DFT results

## ordered Ge₀.₅Si₀.₅O₂ (Cmmm), under 4 GPa pressure
GGA-PBEsol results
remark: without LO-TO splitting
ω_max(Γ): 891 1/cm

## CuSc₂Mg (P4/mmm)
HSE results
remark: without LO-TO splitting
ω_max(Γ): 253 1/cm

## LuScAl4S8 (C2/m)
GGA-PBEsol results
remark: without LO-TO splitting
ω_max(Γ): 391 1/cm

## Zn₄Nb₃Hf (I4/mmm)
GGA-PBEsol results
remark: without LO-TO splitting
ω_max(Γ): 251 1/cm